Computed values

formula  symmetry  case  functional  calculated direct band gap [eV]
Cs2KRbTe2  P-4m2, No. 115  -  HSE06  2.608
CaBiS3  C2/m, No. 12  same cell size and shape as CaBiSe3  HISS+SOC  2.023
AlB2N3  Imm2, No. 44  -  HSE06  4.754
LuZnPO  R-3m, No. 166  -  DD-RSH-CAM  2.070